| compound | symmetry | case | method | remark | result |
|---|---|---|---|---|---|
| trigonal Mo$_{4}$S$_{4}$SeTe$_{3}$ | #156 | - | LDA (VWN) | - | density of states within about 0.4 eV of the Fermi level 0.086 states/eV per atom |
| cubic Rh | #225 | (111) facet, film 10.9 angstroms in thickness | DFT (PBEsol) | doubtful: the k-mesh, or the interpolation on it, may be too coarse | density of states within about 0.2 eV of the Fermi level 1.522 states/eV per atom |
| GaCCl | P-3m1 | sheet, 1 layer | DFT (LDA) | - | density of states within about 0.2 eV of the Fermi level 0.120 states/eV per atom |
| pyrite-type NiS2 | Pa-3 | (001) surface, 8.3 Å film | DFT (LDA) | doubtful: it includes the strain energy of another functional's geometry | surface energy 0.53 J/m² |
| LaIBr | P-6m2 | neutral Br-on-I antisite, 24-atom cell | PBE+D3(BJ) | - | mean outward shift of the defect site's first shell of neighbours -0.036 Å; largest shift of a host atom 0.037 Å |
| monoclinic SnHfS$_{2}$Te$_{2}$ | #6 | sheet, 1-layer-thick film | PET-OMat-S (machine-learned potential) | doubtful: it includes the strain energy of another functional's geometry | formation energy -0.69 eV per atom |
| orthorhombic AlIn$_{2}$As$_{2}$Sb | #44 | - | SevenNet-l3i5 (machine-learned potential) | - | elastic Debye temperature 219.4 K |
| TaC | - | (110) film, about 8 Å thick, with Nb for the outermost Ta | DFT (r2SCAN) | - | work function 4.00 eV |